We ran r2SCAN+rVV10 on a hexagonal Ru (0001)/tetragonal K2PdCl4 (001) junction (remark: this method failed a lab check: work of separation) and found that its separation work is 0.22 J m⁻².
Experiment gives Ni on BeO a work of adhesion of 0.965 J/m² (liquid metal, sessile drop). We ran r2SCAN+rVV10 on Ni (001) on top of BeO (10−10) (remark: this method failed a lab check: a work of adhesion's change between two substrates) and found that its ideal work of separation (W_sep) is 1.11 J m⁻², its metal–substrate work of adhesion Wa (not exceeding 2σ_metal) is 1.11 J m⁻² and its Young's contact angle is 128 °.
We ran r2SCAN+rVV10 on a trigonal Te (10-10)/cubic TiCoSb (100) junction and found that its separation work is 1.64 J m⁻², its minimum interfacial distance is 2.42 angstrom and its dipole-induced potential shift at the interface is 0.51 eV.
We ran r2SCAN+rVV10 on Rh (111) on top of Sr-terminated SrSnO3 (010) (remark: this method failed a lab check: a work of adhesion's change between two substrates) and found that its ideal work of separation (W_sep) is 1.03 J m⁻², its metal–substrate work of adhesion Wa (not exceeding 2σ_metal) is 1.03 J m⁻² and its Young's contact angle is 128 °.
When a hexagonal AgCoO2 (0001)/HfO2 (011) (Pbca) junction is calculated with r2SCAN+rVV10, the separation work is 1.16 J m⁻², the minimum interfacial distance is 2.09 angstrom and the dipole-induced potential shift at the interface is 1.21 eV.
When a monoclinic Nb6C5 (021)/TaN (10-10) (P-6m2) junction is calculated with r2SCAN+rVV10, the separation work is 2.38 J m⁻², the minimum interfacial distance is 2.02 angstrom and the Φ(film) − Φ(substrate) is -2.11 eV.
When Pnma NiSi(001) on P42/nmc ZrO2(001) is calculated with r2SCAN+rVV10 (remark: this method failed a lab check: work of separation), the separation work is 1.60 J m⁻².
When a tetragonal Y2BiO2 (001)/GdFeO3-type SrRuO3 (010) junction is calculated with r2SCAN+rVV10, the separation work is 4.27 J m⁻², the minimum interfacial distance is 2.36 angstrom and the Φ(film) − Φ(substrate) is -0.84 eV.
When Ag (001) on top of ε-TaN-structured TaN (10−11) is calculated with r2SCAN+rVV10, the ideal work of separation (W_sep) is 1.99 J m⁻², the metal–substrate work of adhesion Wa (not exceeding 2σ_metal) is 1.99 J m⁻², the Young's contact angle is 57 ° and the interfacial distance is 1.80 angstrom.
When a tetragonal GeO2 (100)/orthorhombic Y3GaO6 (110) junction is calculated with r2SCAN+rVV10, the separation work is 1.24 J m⁻², the minimum interfacial distance is 1.89 angstrom and the dipole-induced potential shift at the interface is 1.97 eV.
When Pm-3m YMg(111) on P63/mmc Ti2AlN(0001) is calculated with r2SCAN+rVV10, the separation work is 2.61 J m⁻², the minimum interfacial distance is 2.74 angstrom and the Φ(film) − Φ(substrate) is -1.36 eV.
We ran r2SCAN+rVV10 on P63/mmc Hf(0001) on I-42m Cu2CdGeTe4(103) (remark: this method failed a lab check: work of separation) and found that its separation work is 2.57 J m⁻².